rev-vdW-DF2 predicts that atomic N adsorbed on Ir(111) precovered with 7.8 CO per nm² (1.03 nm² cell) has a shortest N–Ir bond length between adsorbate and surface of 1.95 angstrom.